{"compound": "Mn2Ni4Zn3", "space_group": "No. 12", "method": "PBEsol+DMFT", "largest lasting moment of a d shell in the paramagnet [μB]": 3.264, "largest instantaneous moment of a d shell [μB]": 3.453}
{"compound": "LaY5P6", "space_group": "No. 12", "method": "AM05", "remark": "doubtful: it includes the strain energy of another functional's geometry", "formation energy [eV per atom]": -1.60}
{"compound": "C54-TiSi2", "system": "Rh(Ti) defect, with 12.5% rhodium", "method": "r²SCAN+SOC", "density of states within about 0.4 eV of the Fermi level [states/eV per atom]": 0.371}
{"compound": "In3Ga3As2Sb4", "space_group": "Cm", "method": "HSE06", "formation energy [eV per atom]": -0.26}